Calculated properties

Compound	Space group	Case	Theory	Calculated band-gap energy [eV]
tetragonal YSc4N5	I4/m, no. 87	+1% biaxial strain in the (110) plane	GGA-PBEsol	0.00
trigonal FeCo2Si6	P-3m1, no. 164	-	LAK	0.00
orthorhombic PbZrO3	Amm2, no. 38	+1.6% biaxial strain in the (001) plane, other dimensions held	WC	2.56
trigonal NbMoN2	P-3m1, no. 164	-4.5% uniaxial strain along [0001]	GGA-PBEsol	0.00